Computed values

Calculations on substitutional S at the Al site 2.7 Å below the Al-terminated γ-TiAl(110) surface (4-atom cell indexing) with rev-vdW-DF2 yield a height of S above the clean surface's top atoms of -2.58 Å, a displacement of S from the lattice site of 0.16 Å, a distance from S to the nearest Al of 2.63 Å, a distance from S to the nearest Ti of 2.69 Å, a Bader charge of S of -1.45 e and a largest displacement of a host atom of 0.12 Å. With rev-vdW-DF2, we obtain for a single S dopant replacing a host atom 4.6 Å under the Mo(100) surface a height of S above the clean surface's top atoms of -4.50 Å, a displacement of S from the lattice site of 0.34 Å, a distance from S to the nearest Mo of 2.47 Å, a Bader charge of S of -0.92 e and a largest displacement of a host atom of 0.08 Å.